Computed values

When the (11-20) surface of LaNi4Sn2Y (P-6m2) (t_film = 4.3 Å) is calculated with vdW-DF, the electron work function is 2.84 eV.
We ran SOGGA on the (100) surface of Ti5Sn (Cmmm) (6.0 Å film) and found that its electron work function is 3.91 eV.
When a (10-10)-oriented film of AlMgZr (approximately 14 Å thick, indexed in the unit cell of the ordered structure) is calculated with TASK, the electron work function is 3.62 eV.
When the (11-20) surface of CScSnZr (P63mc) (t_film = 5.0 Å) is calculated with GAM, the electron work function is 3.21 eV.
When the (100) surface of Mo4Ta5 (I4/mmm) (t_film = 9.6 Å) is calculated with HSE, the electron work function is 3.97 eV.
When a (110)-oriented film of CaMgYZn (≈10 Å thick, Ca → Ba substitution at the outermost Ca sites) is calculated with optB88-vdW, the electron work function is 1.65 eV.
We ran r²SCAN on the (100) surface of Ti2PtSi2 (P4/mbm) (15.4 Å film) and found that its electron work function is 3.94 eV.
When the (001) surface of Pt4Rh4W (I4/mmm) (t_film = 3.9 Å) is calculated with r²SCAN, the electron work function is 5.39 eV.